Computed values

non-crystalline In-Zn oxide of metal composition In:Zn = 1:1, 36 Zn atoms, quenched structure 2, no defects by r2SCAN with semicore states (remark: such values missed their lab check; a learned potential made the glass) -> mean size of the quadrupole coupling C_Q of ⁶⁷Zn (over all) 20.7 MHz, mean size of the quadrupole coupling C_Q of ⁶⁷Zn (over the 30 bonded to 4 O) 21.3 MHz, mean size of the quadrupole coupling C_Q of ⁶⁷Zn (over the 6 bonded to 5 O) 17.5 MHz
a-InGaZnO4, 24 Zn atoms, quenched structure 1, no defects by LAK on r2SCAN geometries (remark: such values missed their lab check; a learned potential made the glass) -> mean size of the quadrupole coupling C_Q of ⁶⁷Zn (over all) 22.7 MHz, mean size of the quadrupole coupling C_Q of ⁶⁷Zn (over the 17 bonded to 4 O) 22.3 MHz, mean size of the quadrupole coupling C_Q of ⁶⁷Zn (over the 6 bonded to 5 O) 19.1 MHz
amorphous In-Ga-Zn-O (In:Ga:Zn = 3:1:1), 14 Zn atoms, quenched structure 4, no defects by LAK on r2SCAN geometries (remark: such values missed their lab check; a learned potential made the glass) -> mean size of the quadrupole coupling C_Q of ⁶⁷Zn (over all) 19.8 MHz, mean size of the quadrupole coupling C_Q of ⁶⁷Zn (over the 10 bonded to 4 O) 20.4 MHz, mean size of the quadrupole coupling C_Q of ⁶⁷Zn (over the 4 bonded to 5 O) 18.2 MHz
amorphous In-Ga-Zn-O (In:Ga:Zn = 1:3:6), 42 Zn atoms, quenched structure 3, no defects by LAK on r2SCAN geometries (remark: such values missed their lab check; a learned potential made the glass) -> mean size of the quadrupole coupling C_Q of ⁶⁷Zn (over all) 25.0 MHz, mean size of the quadrupole coupling C_Q of ⁶⁷Zn (over the 36 bonded to 4 O) 22.7 MHz, mean size of the quadrupole coupling C_Q of ⁶⁷Zn (over the 4 bonded to 5 O) 28.8 MHz
amorphous In-Ga-Zn-O (In:Ga:Zn = 4:2:3), 24 Zn atoms, quenched structure 2, no defects by LAK on r2SCAN geometries (remark: such values missed their lab check; a learned potential made the glass) -> mean size of the quadrupole coupling C_Q of ⁶⁷Zn (over all) 20.1 MHz, mean size of the quadrupole coupling C_Q of ⁶⁷Zn (over the 18 bonded to 4 O) 22.5 MHz, mean size of the quadrupole coupling C_Q of ⁶⁷Zn (over the 6 bonded to 5 O) 13.1 MHz
amorphous In-Ga-Zn-O (In:Ga:Zn = 2:1:2), 28 Zn atoms, quenched structure 4, no defects by LAK on r2SCAN geometries (remark: such values missed their lab check; a learned potential made the glass) -> mean size of the quadrupole coupling C_Q of ⁶⁷Zn (over all) 21.7 MHz, mean size of the quadrupole coupling C_Q of ⁶⁷Zn (over the 22 bonded to 4 O) 21.9 MHz, mean size of the quadrupole coupling C_Q of ⁶⁷Zn (over the 5 bonded to 5 O) 19.3 MHz
amorphous In-Ga-Zn-O (In:Ga:Zn = 2:3:1), 12 Zn atoms, quenched structure 2, no defects by HSE06 on r2SCAN geometries (remark: such values missed their lab check; a learned potential made the glass) -> mean size of the quadrupole coupling C_Q of ⁶⁷Zn (over all) 22.3 MHz, mean size of the quadrupole coupling C_Q of ⁶⁷Zn (over the 9 bonded to 4 O) 21.0 MHz, mean size of the quadrupole coupling C_Q of ⁶⁷Zn (over the 3 bonded to 5 O) 26.4 MHz
amorphous In-Ga-Zn-O (In:Ga:Zn = 3:1:2), 24 Zn atoms, quenched structure 1, no defects by HSE06 on r2SCAN geometries (remark: such values missed their lab check; a learned potential made the glass) -> mean size of the quadrupole coupling C_Q of ⁶⁷Zn (over all) 19.4 MHz, mean size of the quadrupole coupling C_Q of ⁶⁷Zn (over the 21 bonded to 4 O) 19.5 MHz, mean size of the quadrupole coupling C_Q of ⁶⁷Zn (over the 3 bonded to 5 O) 19.1 MHz
amorphous In-Ga-Zn-O (In:Ga:Zn = 4:1:1), 12 Zn atoms, quenched structure 3, no defects by r2SCAN with semicore states (remark: such values missed their lab check; a learned potential made the glass) -> mean size of the quadrupole coupling C_Q of ⁶⁷Zn (over all) 22.4 MHz, mean size of the quadrupole coupling C_Q of ⁶⁷Zn (over the 9 bonded to 4 O) 21.4 MHz, mean size of the quadrupole coupling C_Q of ⁶⁷Zn (over the 3 bonded to 5 O) 25.4 MHz
amorphous In-Ga-Zn oxide (In:Ga:Zn = 5:1:6), 36 Zn atoms, defect-free, quenched sample 4 by LAK on r2SCAN geometries (remark: such values missed their lab check; a learned potential made the glass) -> mean size of the quadrupole coupling C_Q of ⁶⁷Zn (over all) 20.4 MHz, mean size of the quadrupole coupling C_Q of ⁶⁷Zn (over the 28 bonded to 4 O) 20.8 MHz, mean size of the quadrupole coupling C_Q of ⁶⁷Zn (over the 8 bonded to 5 O) 19.0 MHz
amorphous In-Ga-Zn oxide (In:Ga:Zn = 1:1:2), 36 Zn atoms, defect-free, quenched sample 2 by LAK on r2SCAN geometries (remark: such values missed their lab check; a learned potential made the glass) -> mean size of the quadrupole coupling C_Q of ⁶⁷Zn (over all) 24.0 MHz, mean size of the quadrupole coupling C_Q of ⁶⁷Zn (over the 29 bonded to 4 O) 23.9 MHz, mean size of the quadrupole coupling C_Q of ⁶⁷Zn (over the 5 bonded to 5 O) 17.5 MHz
amorphous In-Ga-Zn-O (In:Ga:Zn = 2:1:1), 18 Zn atoms, quenched structure 6, no defects by LAK on r2SCAN geometries (remark: such values missed their lab check; a learned potential made the glass) -> mean size of the quadrupole coupling C_Q of ⁶⁷Zn (over all) 24.9 MHz, mean size of the quadrupole coupling C_Q of ⁶⁷Zn (over the 13 bonded to 4 O) 26.2 MHz, mean size of the quadrupole coupling C_Q of ⁶⁷Zn (over the 4 bonded to 5 O) 13.5 MHz
amorphous In-Ga-Zn-O (In:Ga:Zn = 2:1:3), 36 Zn atoms, quenched structure 2, no defects by HSE06 on r2SCAN geometries (remark: such values missed their lab check; a learned potential made the glass) -> mean size of the quadrupole coupling C_Q of ⁶⁷Zn (over all) 20.0 MHz, mean size of the quadrupole coupling C_Q of ⁶⁷Zn (over the 26 bonded to 4 O) 20.3 MHz, mean size of the quadrupole coupling C_Q of ⁶⁷Zn (over the 9 bonded to 5 O) 19.3 MHz
amorphous In-Ga-Zn-O (In:Ga:Zn = 1:4:1), 12 Zn atoms, quenched structure 1, no defects by DFT (r2SCAN) (remark: such values missed their lab check; a learned potential made the glass) -> mean size of the quadrupole coupling C_Q of ⁶⁷Zn (over all) 22.9 MHz, mean size of the quadrupole coupling C_Q of ⁶⁷Zn (over the 9 bonded to 4 O) 25.6 MHz, mean size of the quadrupole coupling C_Q of ⁶⁷Zn (over the 3 bonded to 5 O) 14.9 MHz
amorphous In-Ga-Zn-O (In:Ga:Zn = 5:1:3), 24 Zn atoms, quenched structure 4, no defects by LAK on r2SCAN geometries (remark: such values missed their lab check; a learned potential made the glass) -> mean size of the quadrupole coupling C_Q of ⁶⁷Zn (over all) 22.3 MHz, mean size of the quadrupole coupling C_Q of ⁶⁷Zn (over the 21 bonded to 4 O) 22.2 MHz, mean size of the quadrupole coupling C_Q of ⁶⁷Zn (over the 3 bonded to 5 O) 23.5 MHz
amorphous In-Ga-Zn-O (In:Ga:Zn = 10:1:1), pristine structure by LAK on r2SCAN geometries (remark: such values missed their lab check; a learned potential made the glass) -> mean size of the quadrupole coupling C_Q of ⁶⁷Zn (highest of 4 quenched samples) 26.5 MHz, scatter (1σ) of the mean size of the quadrupole coupling C_Q of ⁶⁷Zn (over 4 quenched samples) 4.5 MHz, mean size of the quadrupole coupling C_Q of ⁷¹Ga (mean over 4 quenched samples) 13.8 MHz, mean size of the quadrupole coupling C_Q of ⁷¹Ga (lowest of 4 quenched samples) 11.9 MHz, mean size of the quadrupole coupling C_Q of ⁷¹Ga (highest of 4 quenched samples) 17.0 MHz, scatter (1σ) of the mean size of the quadrupole coupling C_Q of ⁷¹Ga (over 4 quenched samples) 2.2 MHz
amorphous In-Ga-Zn-O (In:Ga:Zn = 3:2:1), 12 Zn atoms, quenched structure 1, no defects by LAK on r2SCAN geometries (remark: such values missed their lab check; a learned potential made the glass) -> mean size of the quadrupole coupling C_Q of ⁶⁷Zn (over all) 21.7 MHz, mean size of the quadrupole coupling C_Q of ⁶⁷Zn (over the 8 bonded to 4 O) 23.6 MHz, mean size of the quadrupole coupling C_Q of ⁶⁷Zn (over the 4 bonded to 5 O) 18.1 MHz
non-crystalline In-Zn oxide of metal composition In:Zn = 5:1, 12 Zn atoms, quenched structure 2, no defects by HSE06 on r2SCAN geometries (remark: such values missed their lab check; a learned potential made the glass) -> mean size of the quadrupole coupling C_Q of ⁶⁷Zn (over all) 19.7 MHz, mean size of the quadrupole coupling C_Q of ⁶⁷Zn (over the 8 bonded to 4 O) 20.4 MHz, mean size of the quadrupole coupling C_Q of ⁶⁷Zn (over the 4 bonded to 5 O) 18.4 MHz
amorphous In-Ga-Zn-O (In:Ga:Zn = 1:3:2), 24 Zn atoms, quenched structure 5, no defects by DFT (r2SCAN) (remark: such values missed their lab check; a learned potential made the glass) -> mean size of the quadrupole coupling C_Q of ⁶⁷Zn (over all) 21.6 MHz, mean size of the quadrupole coupling C_Q of ⁶⁷Zn (over the 21 bonded to 4 O) 22.0 MHz, mean size of the quadrupole coupling C_Q of ⁶⁷Zn (over the 3 bonded to 5 O) 19.1 MHz
non-crystalline In-Zn oxide of metal composition In:Zn = 1:3, 54 Zn atoms, quenched structure 1, no defects by HSE06 on r2SCAN geometries (remark: such values missed their lab check; a learned potential made the glass) -> mean size of the quadrupole coupling C_Q of ⁶⁷Zn (over all) 21.3 MHz, mean size of the quadrupole coupling C_Q of ⁶⁷Zn (over the 48 bonded to 4 O) 21.4 MHz, mean size of the quadrupole coupling C_Q of ⁶⁷Zn (over the 5 bonded to 5 O) 13.6 MHz
amorphous In-Zn oxide (In:Zn = 1:2), 48 Zn atoms, defect-free, quenched sample 1 by LAK on r2SCAN geometries (remark: such values missed their lab check; a learned potential made the glass) -> mean size of the quadrupole coupling C_Q of ⁶⁷Zn (over all) 20.4 MHz, mean size of the quadrupole coupling C_Q of ⁶⁷Zn (over the 39 bonded to 4 O) 20.1 MHz, mean size of the quadrupole coupling C_Q of ⁶⁷Zn (over the 8 bonded to 5 O) 17.1 MHz
non-crystalline Ga-Zn oxide of metal composition Ga:Zn = 1:5, 60 Zn atoms, quenched structure 1, no defects by DFT (r2SCAN) (remark: such values missed their lab check; a learned potential made the glass) -> mean size of the quadrupole coupling C_Q of ⁶⁷Zn (over all) 22.4 MHz, mean size of the quadrupole coupling C_Q of ⁶⁷Zn (over the 3 bonded to 3 O) 51.7 MHz, mean size of the quadrupole coupling C_Q of ⁶⁷Zn (over the 54 bonded to 4 O) 20.9 MHz, mean size of the quadrupole coupling C_Q of ⁶⁷Zn (over the 3 bonded to 5 O) 20.0 MHz